Simulation summary

formula  symmetry  functional  estimated energy of the trivalent cerium 5d state below the bottom of the conduction band [eV]
Li2SrCaCuPN4  P21  r²SCAN+U, at the ground state's structure  0.61